Simulation summary

formula; space group; system; method; remark; result
Na₄NpO₅; I4/m; -; PBEsol+SOC; doubtful: the moment doesn't fit the electron count, so bands are partly filled on this k-mesh; "maximum site-projected spin moment 0.967 Bohr magnetons; magnitude of the largest atomic orbital magnetic moment 0.620 Bohr magnetons"
Mg4CuO5; I4/mmm; (110) surface, 8.4 Å film; HSEsol; -; maximum site-projected spin moment 0.756 Bohr magnetons
RbK₂OsO₄; I-4m2; (100) facet, 6.3 Å film; WC; -; maximum site-projected spin moment 0.556 Bohr magnetons
1T-Li₂NiO₂; -; -; PBEsol; -; maximum site-projected spin moment 1.519 Bohr magnetons